Calculated properties

formula & symmetry & case & theory & remark & result \\
\hline
HfNbTi2Si4 & Pmmm, #47 & pressure: 5 GPa & r²SCAN & - & volume 15 Å³ per atom \\
Ir2P & Fm-3m & - & PBEsol & - & density of states within about 0.2 eV of the Fermi level 0.303 states/eV per atom; mean Fermi velocity 9.796 10⁵ m/s; shear modulus (Hill average) 104.5 GPa; Young's modulus (Hill average) 281.6 GPa; elastic constant C11 632.5 GPa; elastic constant C12 145.4 GPa \\
RuCo4Cu & C2/m & - & PBE & - & volume 12 Å³ per atom \\
Mg14ZnSn & Amm2, #38 & - & PET-OMat-S (machine-learned potential) & - & formation energy 0.0 eV per atom \\
KLiTaNbO6 & R3, #146 & - & LDA & - & electron effective mass 0.83 electron masses \\
Nd2O3 & P-3m1 & +1.5% biaxial strain in the (0001) plane & PET-OMat-S (machine-learned potential) & - & energy relative to the unstrained cell 4.764 meV/atom; mean in-plane stress, positive in tension 3.255 GPa \\
PdMoS4 & Imma, #74 & - & PBE & doubtful: it includes the strain energy of another functional's geometry & formation energy -0.3 eV per atom \\
Hf2ZrSSe5 & P3m1 & -0.8% biaxial strain in the (0001) plane & vdW-DF-C09 & - & energy relative to the unstrained cell 1.408 meV/atom; mean in-plane stress, positive in tension -1.189 GPa \\